Computed values

Hf₃Fe₄Sn (R-3m) was studied in rVV10, where its calculated band gap equals 0.21 eV. ordered MoSe₁.₅Te₀.₅ (P-1) (P-1-ordered, unlike-pair fraction 46%) was studied in optB88-vdW, where its density of states within about 0.4 eV of the Fermi level equals 0.318 states/eV per atom. K₂WF₆ (P-62m) was studied in mBEEF (remark: doubtful: it includes the strain energy of another functional's geometry), where its energy of formation equals -2.37 eV/atom. Within SevenNet-l3i5 (machine-learned potential), TaTiCo4Al2 (P4/mmm) is found to have a lowest optical phonon at the zone centre (negative if imaginary) of 62.56 cm⁻¹. Within LDA, VRhCoPd (Pmmm) is found to have an energy of formation of -0.23 eV/atom. Within PBEsol, WCu₇ (Fm-3m) is found to have a density of states within about 0.2 eV of the Fermi level of 1.027 states/eV per atom, a shear modulus (Hill average) of 59.37 GPa, a Young's modulus (Hill average) of 160.4 GPa, an elastic constant C11 of 219.8 GPa, an elastic constant C12 of 159.2 GPa and an elastic constant C44 of 92.85 GPa. Within PBEsol, Hf₃Sn (Cmcm) is found to have a density of states within about 0.2 eV of the Fermi level of 0.737 states/eV per atom. Within r2SCAN, ScCuOS (R-3m) is found to have a hole mass (harmonic mean over directions) of 0.852 m_e.